First-principles data

| crystal | symmetry | case | functional | remark | pair interaction energy (negative = attractive) [eV] |
|---|---|---|---|---|---|
| Ca5H5BrCl9 | P1, no. 1 | pair in the close arrangement | mBEEF | doubtful: it includes the strain energy of another functional's geometry | 0.002 |